Computed values

compound; system; method; remark; result
bare monoclinic HfO2(-111); "C atom (in C3H9Si; bonded to 3 H and Si; one of 3 alike) of reacted SiMe3F (split into C3H9Si (on O) and F (on Hf)), coverage 0.76 per nm²"; HSE06 ΔSCF on r2SCAN+rVV10 geometries; "not checked against measurements; other products may be lower"; core-level C 1s binding-energy shift (relative to C bonded to 3 H and Si in gaseous SiMe3F) -0.84 eV
amorphous SiO₂ bearing 4.1 fluorine atoms per square nanometer; C atom (bonded to 3 H and O) of intact adsorbed Hf(MeCp)2Me(OMe), at a coverage of 0.69/nm²; r2SCAN ΔSCF on r2SCAN+rVV10 geometries; "not checked against measurements; one small patch, and a learned potential made the glass; the surface is metastable, as it has a lower form; partly dissociated, with a bond stretched by over 18%"; "core-level C 1s binding-energy shift (relative to C bonded to 3 H and O in gaseous Hf(MeCp)2Me(OMe)) 0.49 eV; initial-state part of the C 1s shift (relative to C bonded to 3 H and O in gaseous Hf(MeCp)2Me(OMe)) 1.26 eV; final-state (screening) part of the C 1s shift (relative to C bonded to 3 H and O in gaseous Hf(MeCp)2Me(OMe)) -0.77 eV"